{"formula": "antiparallel bilayer of CdI2-type ZnBr2 in AbC CbA stacking", "case": "bottom-up stacking notation, uppercase anions", "xc": "HSE06-D3(BJ) on r²SCAN+rVV10 geometries", "remark": "not checked against measurements; sensitive to the layer spacing, which this method didn't relax", "ΔE vs. AbC AcB stacking [meV per unit cell]": 66.11}